Computed values

When In substituting for Ga (site 3 of 3) in Ga3AlAs2Sb2 (Pm) (1 in 12) is calculated with r2SCAN+SOC (remark: doubtful: it includes the strain energy of another functional's geometry), the ΔE_sub is 0.4 eV.
When the point defect Ta(Sr) in SrCa2Pt9 (R-3m) (on 1 of 4 sublattice sites) is calculated with MACE-MPA-0 (machine-learned potential), the ΔE_sub is 2.3 eV.
We ran r²SCAN on the point defect Si(As) in PtPd5As (P4/mmm) (on 1 of 4 sublattice sites) and found that its ΔE_sub is -0.9 eV.
When Ni substituting for Co (site 2 of 4) in Mn3Co7Pt2 (Pm) (1 in 14) is calculated with MACE-MPA-0 (machine-learned potential), the ΔE_sub is -0.2 eV.
When the point defect Bi(Ca) (9-fold site) in Ca3Mg2Cu2As4 (P-3m1) (on 1 of 9 sublattice sites) is calculated with PBEsol, the ΔE_sub is 3.6 eV.
We ran r2SCAN+D3(BJ) on the point defect H(N) in pyrite-type palladium pernitride (on 1 of 32 sublattice sites) (remark: doubtful) and found that its ΔE_sub is 0.8 eV.
When the point defect S(O) in Y2AuP2O (C2/m) (on 1 of 6 sublattice sites) is calculated with r²SCAN, the ΔE_sub is 3.5 eV.
When the point defect Zn(Ga) (10-fold site) in MoGa5 (C2/c) (on 1 of 30 sublattice sites) is calculated with PBEsol, the ΔE_sub is -0.1 eV.
We ran PBEsol on the point defect Cd(Au) in CaAuBi (Cmc2_1) (on 1 of 8 sublattice sites) and found that its ΔE_sub is 1.0 eV.
When Ir substituting for Co (next to 4 Ge, 2 Pd and 6 Ti) in Ti2CoPdGe2 (Amm2) (1 in 6) is calculated with SevenNet-l3i5 (machine-learned potential), the ΔE_sub is -0.5 eV.
We ran PBEsol on the point defect As(Fe) (next to 8 Fe) in D03-ordered triiron aluminide (on 1 of 24 sublattice sites) and found that its ΔE_sub is 0.2 eV.
When Pb substituting for In (site 2 of 2) in In3GaAs2Sb2 (Pmm2) (1 in 12) is calculated with PBEsol, the ΔE_sub is 1.0 eV.